| Formula | Space group | System | Theory | Remark | Result |
|---|---|---|---|---|---|
| surface reaction CH2CHCO(ads) + O(ads) → CHCHCO(ads) + OH(ads) on Ni(111) | - | - | harmonic transition-state theory on r2SCAN+rVV10//rev-vdW-DF2 | the same calculation in rev-vdW-DF2 missed its lab check on barriers | log10 of the forward rate constant in s⁻¹ (200 °C, per site at unit coverages) 1.6; log10 of the forward rate constant in s⁻¹ (300 °C, per site at unit coverages) 3.7; log10 of the forward rate constant in s⁻¹ (400 °C, per site at unit coverages) 5.1; log10 of the backward rate constant in s⁻¹ (300 °C, per site at unit coverages) 1.8 |
| As2Se3 in the amorphous state | - | one triplet O2 molecule, at one cell's bottleneck, centred 2.22 Å from the nearest atom of the undisturbed glass, closest contact O to As 2.83 Å | transition-state theory on r2SCAN+rVV10 | not checked against measurements; a learned potential made the glass; the search can miss sites where the gas takes an electron or reacts; what the saddle joins is unconfirmed; one of the path's saddles is unconfirmed, so the barrier may be too low; the top is approximate, as no saddle converged; uncertain by an order of magnitude or more; a real film may be far more permeable | log10 of the permeability in mol/(m s Pa) (that cell's, dilute gas, 25 °C) -25.0; log10 of the permeability in mol/(m s Pa) (that cell's, dilute gas, 200 °C) -21.2; log10 of the permeability in mol/(m s Pa) (that cell's, dilute gas, 400 °C) -19.2 |
| bare β-Si3N4 (10-10) surface | - | surface N atom (bonded to 3 Si, and to B of the adsorbate; 0.4 Å above the adsorbate-free surface's top heavy atom) beside intact adsorbed BCl3, coverage 0.76 per nm² | PBEsol ΔSCF on r2SCAN+rVV10 geometries | its lab check passed, but had no case like this; at best metastable, as a reacted form is lower; a bond of the surface opens | core-level N 1s binding energy (from the vacuum level of the adsorbate-free surface, calibrated to one measured line) 405.58 eV; core-level N 1s binding-energy shift (relative to the substrate's own line) 1.92 eV |
| Y atom inserted into amorphous Ni60Nb40 | - | relaxed from the largest voids, mean over sites | PBEsol on r2SCAN geometries | the same calculation in r2SCAN missed its lab check; a learned potential made the glass; single hops understate the barrier to diffusion | barrier of the easiest single hop 1.90 eV |
| ordered AlSb0.125As0.875 | F-43m, no. 216 | point defect Zr_Al, an ordered alloy, on the 16e site with 4 As neighbours at a mean 2.48 Å, in the growth that favours it most, with chemical potentials relative to the elements of -1.6 eV for Zr and -0.17 eV for Al | r2SCAN with HSE06 band edges + a polaron self-interaction correction | not checked against measurements | formation energy with Fermi level at valence band top (charge 0) 2.25 eV |
| zinc-blende GaAs | F-43m | N on As's site next to Si on Ga's site, charge 0, spin 1/2, about Cs symmetry, nucleus: Ga with 4 As at 2.45 to 2.48 Å, 7.59 Å from the atom with the most spin, mean of 2 alike | DD-PBE0 on HSE06 geometries | this charge is never the stable one; probably depends on the cell's size; rough, as it's sensitive to the k-mesh; the isotropic part lacks core polarization | isotropic ⁶⁹Ga hyperfine coupling a 148 MHz; axial ⁶⁹Ga hyperfine coupling b (A∥ = a + 2b) 2.55 MHz |
| alpha-GaN | - | Ca_Ga-Zn_Ga pair, in its lowest form at each charge | DD-r2SCAN | the pair may not be bound; not checked against measurements | lowest principal value of the elastic dipole (positive if it expands the crystal) (charge -2, Fermi level at the valence band top) 16.8 eV; middle principal value of the elastic dipole (positive if it expands the crystal) (charge -2, Fermi level at the valence band top) 17.1 eV; highest principal value of the elastic dipole (positive if it expands the crystal) (charge -2, Fermi level at the valence band top) 19.2 eV |
| the transition state of the gas-phase protolysis InCp + HI → InI + CpH | - | singlet path | ωB97X-D3(BJ) | - | magnitude of the imaginary frequency 883 cm-1; total Hirshfeld charge on the first reactant's atoms 0.11 e |
| amorphous indium gallium zinc oxide with an atomic ratio of In:Ga:Zn = 5:1:3 | - | O atom (neighbours Ga at 1.87 Å (which has 4 O), Zn at 1.96 Å (4 O), Zn at 2.04 Å (5 O), Zn at 2.08 Å (4 O)), defect-free, quenched sample 5 | r2SCAN ΔSCF | not checked against measurements; a learned potential made the glass | core-level O 1s binding-energy shift (relative to its element's mean in the defect-free film) 0.72 eV |
| Cu | Fm-3m, no. 225 | random substitution of copper by sulfur, 2.9 per 100 lattice sites | r2SCAN on PBEsol geometries | - | density of states at the Fermi level 0.28 states/(eV atom) |
| amorphous Ga-Zn-O with Ga:Zn = 1:2 | - | O atom (bonded to 4 Zn; 2.98 Å from the defect) at an O vacancy with one H 2.4 Å away (charge -1; as H on metal; the missing O was bonded to 1 Ga and 3 Zn; the metals nearest to the vacant site are Zn at 1.6 Å, Ga at 1.8 Å, Zn at 2.0 Å, Zn at 2.5 Å and Zn at 3.5 Å) | r2SCAN meta-GGA | such values missed their lab check; a learned potential made the glass; metals trap two of the electrons, and in HSE06 such forms are almost never as stable as charge +1 | quadrupole coupling C_Q of ¹⁷O -1.53 MHz; field-gradient asymmetry η 0.59 |
| product complex of the gas-phase protolysis Ru(Me-amd)2(CO)2 + H2O2 → Ru(Me-amd)(OOH)(CO)2 + HMe-amd | - | singlet; HMe-amd: N,N'-dimethylacetamidine, Me-amd: N,N'-dimethylacetamidinate | r2SCAN-D4//ωB97X-D3(BJ) | not checked against measurements | enthalpy at 298 K relative to the separated reactants -78.3 kJ/mol |
| La/Al co-doped BaTiO3 perovskite (1 La replacing Ba and 1 Al replacing Ti per 8 f.u.) | - | one quasi-random cell, stress-free, space group R3m | r2SCAN+rVV10 | not checked against measurements | calculated band gap 2.5 eV |
| single F adatom on clean InAs(110) | - | - | DFT (PBEsol) | not checked against measurements | adsorption energy from the free atom (negative if bound) -3.664 eV |
| AlN (0001) face with adsorbed fluorine (F/top-layer Al atomic ratio = 0.75) | - | C atom (bonded to H and 2 C; C-C 1.39 Å) of intact adsorbed aniline, coverage 1.00 per nm² | PBEsol ΔSCF on r2SCAN+rVV10 geometries | not checked against measurements; the slab has an unscreened polarization field; a bond of the surface opens | core-level C 1s binding-energy shift (relative to C bonded to H and 2 C in gaseous aniline, 1.39 and 1.39 Å from its heavy neighbours) 1.08 eV |
| diamond cubic Si | Fd-3m, no. 227 | S_Si-S_Si pair, charge +1, spin 1/2, about D3d symmetry, nucleus: Si with 4 Si at 2.35 to 2.37 Å, 2.36 Å from the atom with the most spin, mean of 12 alike | DD-PBE0 on HSE06 geometries | probably depends on the cell's size; sensitive to the k-mesh; the isotropic part lacks core polarization | isotropic ²⁹Si hyperfine coupling a 2.93 MHz; axial ²⁹Si hyperfine coupling b (A∥ = a + 2b) -0.31 MHz |
| α-cristobalite SiO2(101) with 4.9 OCH3 per nm² | - | recoil ejection of O from the surface, kick along the outward normal to the O atom, which has 2 O-Si bonds to the surface and lies 3.31 Å below the highest atom, 1.63 nm² cell at 0 K, one trajectory after a recoil of 12.02 eV | r2SCAN molecular dynamics | - | force pulling the O back (at 4.59 fs) 6.31 eV/Å; force pulling the O back (at 9.95 fs) 8.10 eV/Å; force pulling the O back (at 17.44 fs) 4.62 eV/Å; force pulling the O back (at 26.44 fs) 1.61 eV/Å; force pulling the O back (at 39.94 fs) 0.86 eV/Å; force pulling the O back (at 56.44 fs) 0.45 eV/Å |
| interstitial hydrogen close to the interface of o-HfO2(100) with amorphous Al2O3 | - | 6.3 Å into the orthorhombic HfO2 from interface 2, bonded to 1 O at charge +1, bonded to 2 Hf at charge -1, Fermi level at the VBM of orthorhombic HfO2, against H2 molecules | HISS | one site in one model; the H stays a proton, with its electrons on the stack's own atoms; not checked against measurements | formation energy (charge 0) 3.05 eV |
| surface reaction SiI3N(C(CH3)(NCH(CH3)2))(CH(CH3)2)(ads) → SiI2N(C(CH3)(NCH(CH3)2))(CH(CH3)2)(ads) + I(ads) on CoSi2(110) with Co/Si termination | - | - | RPBE//rev-vdW-DF2 | further bonds break past the saddle | energy of the transition state relative to the gas-phase reactant 1.22 eV |
| SiH4* + Br* ⟶ SiH3* + HBr* over the Si-terminated tetragonal-phase WSi2(112) slab precovered with 6.4 Br atoms per nm² | - | 1.24 nm² cell | r2SCAN+rVV10//rev-vdW-DF2 | the same calculation in rev-vdW-DF2 missed its lab check on clean surfaces' barriers; the surface itself rearranges; the layer rearranges into a higher form than its reference, and a lower one may exist; the layer has a lower arrangement that the search missed; the barrier may be too high, as the path starts above the reactants' lowest state | activation barrier from the separately adsorbed reactants 2.50 eV |
| CHC(O)CCO/Ir(100) adsorption system | - | - | rev-vdW-DF2 | this method missed its lab check | formation energy (against CH4(g), H2O(g) and H2(g)) 4.84 eV |
| amorphous indium gallium zinc oxide with an atomic ratio of In:Ga:Zn = 2:3:1 | - | O atom (bonded to 1 In, 1 Ga and 1 Zn at 1.85 to 2.11 Å), defect-free, quenched sample 7 | HSE06 on r2SCAN geometries | such values missed their lab check; a learned potential made the glass | quadrupole coupling C_Q of ¹⁷O 4.09 MHz |
| amorphous In-Zn-O with In:Zn = 1:2 | - | In atom (bonded to 5 O; 3.37 Å from the defect) at interstitial H (charge +1; as a hydroxyl; nearest metals Zn at 2.5 Å, Zn at 2.5 Å, Zn at 2.7 Å, Zn at 2.7 Å and In at 2.8 Å) | r2SCAN meta-GGA | not checked against measurements; a learned potential made the glass; without the cell's charged background, about 0.2 eV higher per unit of positive charge; with the core hole its sign may differ | initial-state In 1s binding-energy shift (relative to its element's mean in the defect-free film) 0.27 eV; initial-state In 1s binding-energy shift (relative to the same atom without the defect) 0.04 eV |
| the reaction H2O2* → OOH* + H* on Mo(110) precovered with 10.7 O per nm² | - | 1.12 nm² cell | r2SCAN+rVV10//rev-vdW-DF2 | the same calculation in rev-vdW-DF2 missed its lab check on clean surfaces' barriers; an adsorbed state may be short-lived; the layer has a lower arrangement that the search missed; only an estimate, as no saddle converged | activation barrier from the adsorbed reactant 0.93 eV |
| ordered Ga0.875Al0.125As | F-43m, no. 216 | point defect P_Ga, an ordered alloy, on the 4a site with 4 As neighbours at a mean 2.46 Å | HSE06 hybrid DFT | - | emission width at 300 K (electron capture at charge +2) 0.23 eV |
| parallel two-layer stack with ZrSe2 (AbC) below and MgBr2 (BcA) above | - | sites lettered from the bottom, anions in capitals, strained to a common lattice | r2SCAN+rVV10 | not checked against measurements | valence band maximum relative to the vacuum above (at Γ) -5.946 eV; share of the valence band maximum on layer 1 from the bottom 100 %; share of the valence band maximum on layer 2 from the bottom 0.00 %; conduction band minimum relative to the vacuum above (at M) -5.081 eV; share of the conduction band minimum on layer 1 from the bottom 100 %; share of the conduction band minimum on layer 2 from the bottom 0.00 % |
| Sr/Mo co-substituted Pca2₁ HfO2 (Sr on 6.25% of cation sites, Mo on 6.25% of cation sites) | - | stress-free, one quasi-random Hf28Sr2Mo2O64 cell, single domain, axis 1 the long one and 3 along the polarization as counted from fluorite | r2SCAN+rVV10 | not checked against measurements | elastic constant C11 323 GPa; elastic constant C22 372 GPa; elastic constant C33 364 GPa; elastic constant C23 122 GPa; elastic constant C13 97 GPa; elastic constant C12 123 GPa |
| hydroxylated monoclinic ZrO2(-111) with 4.5×10¹⁴ cm⁻² bridging OH groups | - | reaction OH* + CF3COOH → O2CCF3* + H2O (surface group's replacement), 1.33 nm² cell | r2SCAN+rVV10 | not checked against measurements; a barrierless path may exist; a higher saddle may lie on the way; a lower path may exist; the product isn't quite the equation's; the saddle covers only a later part of the step; the saddle covers only part of the step | reverse barrier (from the adsorbed products) 0.24 eV |
| Mn_Ni substitutional defect at the coincidence-site interface of NiAl(110) and cubic (3C) SiC(111) with Si termination | - | substituting on the most compressed Ni site, one solute atom per 1.16 nm², matched at 10:14 surface cells, rotated by 10.9°, SiC strained by 1.4% and -0.6% | r2SCAN meta-GGA | not checked against measurements; an idealized interface, with no sites tried inside the SiC | segregation energy from a substitutional site in bulk NiAl (negative if bound) 0.08 eV |
| Si on Ga's site with added H near the interface of Al2O3 on cation-terminated In0.5Ga0.5As(001) | - | 3.7 Å into the In0.5Ga0.5As from interface 1, the upper cation-terminated (001) face of In0.5Ga0.5As against Al2O3 | r2SCAN meta-GGA | one site in one model; the passivant doesn't stay bonded at the defect; includes a wider rearrangement of the stack; not checked against measurements | binding energy (positive if bound) relative to interstitial H 7.3 Å into the In0.5Ga0.5As (Fermi level at the VBM of In0.5Ga0.5As) 0.23 eV; binding energy (positive if bound) relative to interstitial H 7.3 Å into the In0.5Ga0.5As (Fermi level at mid-gap of In0.5Ga0.5As) 0.23 eV; binding energy (positive if bound) relative to interstitial H 7.3 Å into the In0.5Ga0.5As (Fermi level at the CBM of In0.5Ga0.5As) 0.23 eV |
| In2O3 in the amorphous state | - | O atom (bonded to 4 In; 2.50 Å from the defect) at interstitial H (charge -1; as H on metal; nearest metals In at 1.8 Å, In at 2.0 Å, In at 3.1 Å, In at 3.2 Å and In at 3.2 Å) | r2SCAN meta-GGA | such values missed their lab check; a learned potential made the glass; usually not the lowest form at this charge | quadrupole coupling C_Q of ¹⁷O 1.91 MHz; field-gradient asymmetry η 0.89 |
| bulk BP (F-43m) in which 1.56% of the phosphorus sites are occupied by selenium (impurity density 6.7×10²⁰ cm⁻³) | - | periodic array of neutral dopants, at the undoped r2SCAN lattice, no spin-orbit coupling | r2SCAN meta-GGA | not checked against measurements | number of free electrons per dopant 1 |